Calculated properties

Li at the Ga position ($\mathrm{Li_{Ga}}$) in indium gallium zinc oxide (space group R3m) was studied in r2SCAN meta-GGA (remark: this charge state isn't settled), where its minimum Li–O interatomic distance in charge state +1 equals 1.89 Å and its lithium displacement from the lattice site in the +1 charge state equals 0.34 Å.